First-principles data

r2SCAN meta-GGA gives β-Ti3Au in Pm-3n, no. 223 a unscreened plasma energy of free electrons of 2.65 eV, a lowest plasmon of 13.81 eV, a plasmonic quality −ε1/ε2 at 633 nm of 0.72, a sunlight absorbed by an opaque piece of 36 %, a daylight through a 10 nm film of 25 % and a mean interband ε2 from 800 to 2500 nm of 54.
r2SCAN meta-GGA gives Ni2TaGa in Fm-3m, no. 225 a unscreened plasma energy of free electrons of 4.20 eV, a lowest plasmon of 17.56 eV, a sunlight absorbed by an opaque piece of 51 %, a daylight through a 10 nm film of 24 % and a mean interband ε2 from 800 to 2500 nm of 24.
r2SCAN meta-GGA predicts that W2Ni3Ir4 in C2/m, no. 12 has a unscreened plasma energy of free electrons of 3.75 eV, a least unscreened plasma energy over polarisations of 3.54 eV, a sunlight absorbed by an opaque piece of 36 %, a daylight through a 10 nm film of 13 %, a width of hyperbolic range of 0.00 eV and a mean interband ε2 from 800 to 2500 nm of 56.
r2SCAN meta-GGA predicts that Pd4AgSb in C2/m has a unscreened plasma energy of free electrons of 5.42 eV, a least unscreened plasma energy over polarisations of 4.44 eV, a plasmonic quality −ε1/ε2 at 633 nm of 0.51, a sunlight absorbed by an opaque piece of 34 %, a daylight through a 10 nm film of 30 % and a width of hyperbolic range of 0.00 eV.
r2SCAN meta-GGA gives Mg2PdZn2 in C2/c a unscreened plasma energy of free electrons of 6.44 eV, a least unscreened plasma energy over polarisations of 5.78 eV, a lowest plasmon of 11.77 eV, a plasmonic quality −ε1/ε2 at 633 nm of 1.2, a sunlight absorbed by an opaque piece of 23 % and a daylight through a 10 nm film of 29 %.
r2SCAN meta-GGA gives LaSi10 in P63/mmc, no. 194 a unscreened plasma energy of free electrons of 5.06 eV, a least unscreened plasma energy over polarisations of 3.94 eV, a lowest plasmon of 16.30 eV, a plasmonic quality −ε1/ε2 at 633 nm of 0.14, a sunlight absorbed by an opaque piece of 31 % and a daylight through a 10 nm film of 10 %.
r2SCAN meta-GGA gives Mg4InGa in C2/m, no. 12 a unscreened plasma energy of free electrons of 7.63 eV, a least unscreened plasma energy over polarisations of 7.22 eV, a lowest plasmon of 11.89 eV, a plasmonic quality −ε1/ε2 at 633 nm of 1.2, a sunlight absorbed by an opaque piece of 17 % and a daylight through a 10 nm film of 12 %.
r2SCAN meta-GGA gives InCrSe2 in R3m, no. 160 a unscreened plasma energy of free electrons of 1.76 eV, a least unscreened plasma energy over polarisations of 1.70 eV, a lowest plasmon of 16.85 eV, an interband onset of 0.49 eV, a sunlight absorbed by an opaque piece of 59 % and a daylight through a 10 nm film of 30 %.
r2SCAN+rVV10 predicts that Y8GaTe4S3 in R-3m, no. 166 has a unscreened plasma energy of free electrons of 2.45 eV, a least unscreened plasma energy over polarisations of 1.54 eV, a lowest plasmon of 16.34 eV, a plasmonic quality −ε1/ε2 at 633 nm of 0.08, a sunlight absorbed by an opaque piece of 56 % and a daylight through a 10 nm film of 52 %.
r2SCAN meta-GGA gives V4SiC2P in P-6m2, no. 187 a unscreened plasma energy of free electrons of 4.07 eV, a least unscreened plasma energy over polarisations of 3.83 eV, a lowest plasmon of 19.39 eV, a plasmonic quality −ε1/ε2 at 633 nm of 0.01, a sunlight absorbed by an opaque piece of 45 % and a daylight through a 10 nm film of 26 %.
r2SCAN meta-GGA predicts that Ag2Au3Ge in Cmmm, no. 65 has a unscreened plasma energy of free electrons of 7.05 eV, a least unscreened plasma energy over polarisations of 6.53 eV, a plasmonic quality −ε1/ε2 at 633 nm of 1.2, a sunlight absorbed by an opaque piece of 25 %, a daylight through a 10 nm film of 28 % and a width of hyperbolic range of 0.00 eV.
r2SCAN meta-GGA gives Sr2Rh2As2N in C2/m a unscreened plasma energy of free electrons of 3.45 eV, a least unscreened plasma energy over polarisations of 2.28 eV, a lowest plasmon of 14.15 eV, a plasmonic quality −ε1/ε2 at 633 nm of 0.16, a sunlight absorbed by an opaque piece of 50 % and a daylight through a 10 nm film of 43 %.
r2SCAN meta-GGA gives LaNi3Zn9 in C2/m a unscreened plasma energy of free electrons of 3.98 eV, a least unscreened plasma energy over polarisations of 3.57 eV, a lowest plasmon of 12.97 eV, a plasmonic quality −ε1/ε2 at 633 nm of 0.18, a sunlight absorbed by an opaque piece of 35 % and a daylight through a 10 nm film of 22 %.
r2SCAN meta-GGA gives Cu6MgO8 in Fm-3m, no. 225 a unscreened plasma energy of free electrons of 1.53 eV, a lowest plasmon of 1.28 eV, a width of clear window above plasmon of 0.00 eV, a sunlight absorbed by an opaque piece of 71 %, a daylight through a 10 nm film of 55 % and a mean interband ε2 from 800 to 2500 nm of 8.9.
r2SCAN meta-GGA predicts that Ba2Ga7Al in P-4m2, no. 115 has a unscreened plasma energy of free electrons of 3.85 eV, a least unscreened plasma energy over polarisations of 2.42 eV, a lowest plasmon of 12.12 eV, a sunlight absorbed by an opaque piece of 39 %, a daylight through a 10 nm film of 15 % and a width of hyperbolic range of 0.00 eV.
r2SCAN meta-GGA predicts that BaSr2Ga2Al3 in P63/mmc, no. 194 has a unscreened plasma energy of free electrons of 2.73 eV, a least unscreened plasma energy over polarisations of 2.11 eV, a lowest plasmon of 11.19 eV, a sunlight absorbed by an opaque piece of 45 %, a daylight through a 10 nm film of 23 % and a width of hyperbolic range of 0.00 eV.